Calculated properties

| formula | space group | functional | result |
|---|---|---|---|
| V₅Mo₄Pd | P4/mmm | r2SCAN | Drude plasma frequency 4.63 eV; rms electron group velocity at E_F 4.04 ×10⁵ m/s; ρ_0λ product 10.6 ×10⁻¹⁶ Ω m²; minimum plasma frequency 3.61 eV; maximum plasma frequency 5.06 eV; ρλ product along the best axis 8.81 ×10⁻¹⁶ Ω m² |
| Ba₄YZn₅ | P4/mmm | r2SCAN | E_form -0.2 eV per atom |
| CrB-type TiB | - | r2SCAN | absolute value of the nuclear quadrupole coupling constant of boron 0.103 MHz; max. NQR freq. (B) 0.052 MHz |
| Ca2ScF7 | P21/c | r2SCAN | number of 3d electrons per scandium atom in filled states 1.0; mean energy of the filled scandium 3d states measured from the valence band edge -2.24 eV; number of 2p electrons per fluorine atom in filled states 5.7; mean energy of the filled fluorine 2p states measured from the valence band edge -1.46 eV |
| mcbirneyite (Cu₃V₂O₈) | - | r2SCAN | C44 38.5 GPa; C55 39.8 GPa; C66 59.7 GPa; C14 0.0 GPa; C15 40.9 GPa; C16 -23.3 GPa |
| Y₆CrTe₂ | P-62m | r2SCAN+rVV10 | DOS(E_F) (with SOC) 0.62 per eV per atom |
| allochalcoselite (PbCu₆O₂(SeO₃)₂Cl₅) | - | HSE06 | calculated minimum direct energy gap 2.44 eV; calculated E_g^SOC 2.33 eV |
| Cs₂Sr₃Cl₈ | C2/m | r2SCAN + spin-orbit coupling | spin splitting of the valence band 0.00 meV; valence-band linear Rashba/Dresselhaus spin-splitting coefficient 0.00 eV Å; spin-orbit-induced spin splitting in the conduction band 0.00 meV; spin-splitting coefficient α_CB 0.00 eV Å |
| NaNpCl₄ | Imma | r2SCAN+rVV10 shifted to the HSE06 gap | long-wavelength refractive index 1.66; high-frequency dielectric constant 2.76; n(589 nm) 1.69; double refraction at long wavelengths 0.078; birefringence at 589 nm 0.090; Abbe number 35 |
| CuCrHfSe₄ | Imma | r2SCAN | hull distance 5 meV/atom; E_coh per atom 4.42 eV per atom; theoretical density 6.66 g/cm^3; formation energy with SOC -1.014 eV per atom |
| La₈AgSn₂ | C2/m | r2SCAN | hyperbolic window width 0.00 eV; mean interband ε″ (800–2500 nm) 44 |
| Na₂BiScO₄ | P2/m | r2SCAN | hole eff. mass (a direction) 0.41 m_e; effective mass of holes in the b direction 2.2 m_e; out-of-plane hole effective mass (⊥ ab) 16 m_e |